Simulation summary

1. amorphous Si3N4 with surface densities of 4.3 NH2 and 4.3 NH per nm², MoOF4 adsorbed on a full inhibitor layer of acetylacetone (enol) (bound by Hacac + NH2* → C5H7O2* + NH3; 3.4 per nm²), supercell area of 1.16 nm²: transition-state theory on r²SCAN+rVV10 (remark: not checked against measurements; one patch of a glass that a learned potential made; the slab has a lower form; with estimated vibrations) Arrhenius activation energy of molecular desorption (400 °C) 1.21 eV, log10 of the prefactor of molecular desorption in s⁻¹ (400 °C) 15.9, log10 of the rate constant of molecular desorption in s⁻¹ (250 °C) 4.2, log10 of the rate constant of molecular desorption in s⁻¹ (400 °C) 6.8, log10 of the rate constant of molecular desorption in s⁻¹ (550 °C) 8.5
2. W (110), bare, MoCl5 adsorbed on a full inhibitor layer of 1-hexyne (bound by BuCCH → C6H9* + ½ H2; 5.4 per nm²), supercell area of 1.48 nm²: transition-state theory on rev-vdW-DF2//r²SCAN+rVV10 (remark: not checked against measurements; the adsorbed precursor is ionized, so this holds only at about one per cell; with estimated vibrations) Arrhenius activation energy of molecular desorption (400 °C) 0.81 eV, log10 of the rate constant of molecular desorption in s⁻¹ (250 °C) 9.1, log10 of the rate constant of molecular desorption in s⁻¹ (400 °C) 10.8, log10 of the rate constant of molecular desorption in s⁻¹ (550 °C) 11.9
3. amorphous Al2O3 film surface with an areal OH density of 7.2/nm², MoO2Br2 adsorbed on a full inhibitor layer of acetic acid (bound by AcOH + OH* → C2H3O2* + H2O; 5.4 per nm²), supercell area of 1.11 nm²: transition-state theory on r²SCAN+rVV10 (remark: not checked against measurements; one patch of a glass that a learned potential made; the reference layer relaxed to a lower form; the slab has a lower form; with estimated vibrations) Arrhenius activation energy of molecular desorption (400 °C) 0.95 eV, log10 of the prefactor of molecular desorption in s⁻¹ (400 °C) 17.6, log10 of the rate constant of molecular desorption in s⁻¹ (250 °C) 8.5, log10 of the rate constant of molecular desorption in s⁻¹ (400 °C) 10.5, log10 of the rate constant of molecular desorption in s⁻¹ (550 °C) 11.8
4. amorphous SiO2 with 4.1 OH per nm², (cyclopentadienyl)trimethoxohafnium adsorbed, 1.45 nm² cell: transition-state theory on HSE06-D3(BJ)//r²SCAN+rVV10 (remark: not checked against measurements; one patch of a glass that a learned potential made; the slab has a lower form) Arrhenius activation energy of molecular desorption (250 °C) 1.48 eV, log10 of the rate constant of molecular desorption in s⁻¹ (150 °C) 4.4, log10 of the rate constant of molecular desorption in s⁻¹ (250 °C) 7.8, log10 of the rate constant of molecular desorption in s⁻¹ (350 °C) 10.1, log10 of the rate constant of molecular desorption in s⁻¹ (450 °C) 11.8
5. Mo (110), bare, tetrakis(dimethylamido)hafnium adsorbed, supercell area of 1.12 nm²: transition-state theory on optB88-vdW//r²SCAN+rVV10 (remark: not checked against measurements) Arrhenius activation energy of molecular desorption (250 °C) 3.24 eV, log10 of the rate constant of molecular desorption in s⁻¹ (150 °C) -15.4, log10 of the rate constant of molecular desorption in s⁻¹ (250 °C) -8.0, log10 of the rate constant of molecular desorption in s⁻¹ (350 °C) -3.0, log10 of the rate constant of molecular desorption in s⁻¹ (450 °C) 0.5
6. amorphous TiO2 with 4.1 OH per nm², MoCl5 adsorbed on a full inhibitor layer of butanethiol (bound by BuSH + OH* → C4H9S* + H2O; 2.7 per nm²), 1.46 nm² cell: transition-state theory on HSE06-D3(BJ)//r²SCAN+rVV10 (remark: not checked against measurements; one patch of a glass that a learned potential made; with estimated vibrations) Arrhenius activation energy of molecular desorption (400 °C) 1.74 eV, log10 of the rate constant of molecular desorption in s⁻¹ (250 °C) 1.8, log10 of the rate constant of molecular desorption in s⁻¹ (400 °C) 5.5, log10 of the rate constant of molecular desorption in s⁻¹ (550 °C) 7.9
7. Ru (0001), bare, (1-ethyl-1,4-cyclohexadiene)(ethylbenzene)ruthenium adsorbed on a full inhibitor layer of aniline (bound by aniline → C6H6N* + ½ H2; 1.9 per nm²), supercell area of 1.57 nm²: transition-state theory on r²SCAN+rVV10 (remark: not checked against measurements; with estimated vibrations) Arrhenius activation energy of molecular desorption (250 °C) 1.04 eV, log10 of the prefactor of molecular desorption in s⁻¹ (250 °C) 19.1, log10 of the rate constant of molecular desorption in s⁻¹ (150 °C) 6.7, log10 of the rate constant of molecular desorption in s⁻¹ (250 °C) 9.1, log10 of the rate constant of molecular desorption in s⁻¹ (350 °C) 10.7
8. bare TiN(100), bis(cyclopentadienyl)dihydridomolybdenum adsorbed, 1.16 nm² cell: transition-state theory on rev-vdW-DF2//r²SCAN+rVV10 (remark: not checked against measurements; crowded by its periodic images; the adsorbed molecule has a nearly broken bond) Arrhenius activation energy of molecular desorption (250 °C) 1.79 eV, log10 of the rate constant of molecular desorption in s⁻¹ (150 °C) -3.4, log10 of the rate constant of molecular desorption in s⁻¹ (250 °C) 0.7, log10 of the rate constant of molecular desorption in s⁻¹ (350 °C) 3.5, log10 of the rate constant of molecular desorption in s⁻¹ (450 °C) 5.4
9. amorphous HfO2 film surface with an areal OH density of 6.7/nm², HfCl4 adsorbed on a full inhibitor layer of pyrrole (bound by pyrrole + OH* → C4H4N* + H2O; 3.3 per nm²), supercell area of 1.19 nm²: transition-state theory on ωB97M-V//r²SCAN+rVV10 (remark: not checked against measurements; one patch of a glass that a learned potential made; with estimated vibrations) Arrhenius activation energy of molecular desorption (250 °C) 1.02 eV, log10 of the rate constant of molecular desorption in s⁻¹ (150 °C) 6.1, log10 of the rate constant of molecular desorption in s⁻¹ (250 °C) 8.4, log10 of the rate constant of molecular desorption in s⁻¹ (350 °C) 10.0